Simulation summary

r²SCAN+rVV10 with HSE06 band edges gives platinum diselenide monolayer contacted by zirconium carbide (100) (remark: this method failed a lab check: a barrier's change between two contacts, against spectra) an electron barrier of 0.439 eV and a hole barrier of 1.302 eV.
r²SCAN with HSE06 band edges predicts that titanium monoantimonide on top of gallium phosphide (100) (remark: this method failed its lab check) has an electron barrier of 0.99 eV and a hole barrier of 1.24 eV.
r²SCAN+rVV10 with HSE06 band edges predicts that YIr2(111) deposited on magnesium fluoride (101) (remark: this method failed a lab check: a barrier's change between two metals on one substrate) has an electron barrier of 2.41 eV and a hole barrier of 7.22 eV.
r²SCAN+rVV10 with HSE06 band edges predicts that antimony(0001) deposited on GST(0001) (remark: this method failed a lab check: a barrier's change between two metals on one substrate) has an electron barrier of -0.12 eV and a hole barrier of 0.45 eV.